DFT results

At the RPBE//rev-vdW-DF2 level, the reaction CH3C(C)(CH3)NH2* → CH3C(C)CH3* + NH2* on Mo(110) shows a barrier height from the adsorbed reactant to the transition state of 0.74 eV.